Computed values

crystal, case, method, remark, surface–adsorbate Cl–Hf bond length [Å], H···acceptor distance of the hydrogen bond accepted from O [Å]
chlorinated alpha-Al2O3 (0001) with 5.1 terminal Cl per nm² plus 5.1 bridging OH per nm², "surface Cl atom (bonded to Hf of the adsorbate; accepting an H bond from O; level with the adsorbate-free surface's top heavy atom) beside the adsorbed product of the step O-H* + Hf(NEtMe)4 → O-Hf(NEtMe)3* + HNEtMe, adsorbed at an areal density of 0.73/nm²", r2SCAN+rVV10, the product may have lower forms, 2.48, 2.21